According to r2SCAN meta-GGA, PbPd2U (Fm-3m) has a net magnetic moment μ of 0.0 μB per atom.
According to r2SCAN meta-GGA, the cobalt beryllium silicide Co$_{2}$Be$_{9}$Si (P$\bar{4}$m2, tetragonal) has a net magnetic moment μ of 0.0 μB per atom.
At the r2SCAN+rVV10 level, the potassium tantalum bromide K$_{2}$TaBr$_{6}$ (P2$_{1}$/c, monoclinic) shows a calculated smallest direct gap of 0.46 eV.
According to HSE06 hybrid DFT, the sodium copper titanium selenide NaCuTiSe$_{3}$ (Cmcm, orthorhombic) has a calculated band-gap energy of 0.2 eV.